Calculated properties

With DFT-r2SCAN, we obtain for Ca₂CuSi₃ (space group Fmmm, #69) a states at the Fermi level of 0.13 per eV per atom.
With DFT-r2SCAN, we obtain for Ti₂Cr₄Ga₃C₃ (space group C2/c, #15) a states at the Fermi level of 0.40 per eV per atom.
Calculations on Ni₂RhPt₃ (space group Cmmm, #65) with DFT-r2SCAN yield a states at the Fermi level of 1.04 per eV per atom.
Calculations on MnFe₆P₄ (space group P6̄m2, #187) with DFT-r2SCAN yield a states at the Fermi level of 0.53 per eV per atom.
Calculations on Ra₃PaO₆ (space group R3̄, #148) with DFT-r2SCAN yield a states at the Fermi level of 0.45 per eV per atom.
With r²SCAN+U, we obtain for Mn₂ZrNbO₈ (space group Cmmm, #65) a states at the Fermi level of 0.15 per eV per atom.
Calculations on LaY8 (space group Fmm2) with DFT-r2SCAN yield a states at the Fermi level of 0.98 per eV per atom.
Calculations on YNi₂Al₃ (space group P6/mmm, #191) with DFT-r2SCAN yield a states at the Fermi level of 0.47 per eV per atom.